[r2SCAN+D4] TaTeBr3 [P2/c] (remark: the crystal is unstable): energy to give off solid Br = 0.91 eV per atom
[r2SCAN+rVV10] vacancy-ordered double perovskite Cs2ZrBr6 [Fm-3m]: energy to give off solid Br = 2.24 eV per atom, mass that the first step gives off as Br = 28.7 %